Q: What does r2SCAN+rVV10 give for individual Bi atom on a free-standing 1H-WSe2 monolayer in which O occupies one Se site of the upper Se plane (where it lands from below)?
A: The Bader charge of Bi is 0.07 e, the Hirshfeld moment of Bi is 2.68 μB, the net spin moment is 3 μB and the shortest Bi-Se distance is 3.68 Å.

Task: estimate the r2SCAN+rVV10 result for one Bi atom on suspended single-layer h-BN with a 21.8° tilt GB made of 5-7 rings, N-N bonded (where it lands from below).
Answer: Bader charge of Bi 1.06 e, Hirshfeld moment of Bi 0.83 μB, net spin moment 1 μB and shortest Bi-N distance 2.12 Å

Q: What does r2SCAN meta-GGA give for bismuth interstitial in hydrogenated SiCN glass, 39 at.% hydrogen (charge 0, mean over cells' lowest sites) (remark: the glass is a bond-switching model)?
A: The Bader charge of Bi is 0.35 e and the net spin moment is 1 μB.